Simulation summary

YZr5 in Amm2, orthorhombic
functional: r²SCAN
reflectance at 450 nm: 61 %
reflectance at 550 nm: 62 %
reflectance at 633 nm: 61 %
reflectance at 650 nm: 61 %